Computed values

Pd$_{4}$Cu in #87; r2SCAN, from the Fermi surface; mean free-carrier plasma frequency ω$_{pl}$: 4.50 eV
Pd$_{4}$Au in #87; r2SCAN, from the Fermi surface; mean free-carrier plasma frequency ω$_{pl}$: 5.14 eV